Simulation summary

TiRh₂In (P4/mmm, tetragonal) by PET-MAD-S 1.6 (machine-learned potential) (remark: doubtful: it relaxed to a cell whose proportions differ from the given one's by over 8%) => cell volume per atom 15.8 Å^3/atom
rhombohedral LiNbO₃ (R3c, rhombohedral), at 3 GPa by r2SCAN meta-GGA => κ_l,avg (300 K) 5.911 W m⁻¹ K⁻¹, κ_ph(300 K) perpendicular to the c axis 5.374 W m⁻¹ K⁻¹, lattice contribution to the c-axis thermal conductivity at 300 K 6.985 W m⁻¹ K⁻¹, isotropic average of the lattice thermal conductivity tensor at 300 K in the absence of isotopic disorder 5.927 W m⁻¹ K⁻¹; vs experiment: LiNbO3 (R3c) at ambient pressure: thermal conductivity = 4.18 W/(m K), thermal conductivity = 4.5 W/(m K) (single crystal, in the basal plane, 300 K), thermal conductivity = 4.4 W/(m K) (single crystal, along c, 300 K)
r-BS by RPA@r2SCAN => enthalpy of formation -0.61 eV/atom
Y₃In (P4/mmm, tetragonal) by PET-OMat-S (machine-learned potential) => enthalpy of formation -0.26 eV/atom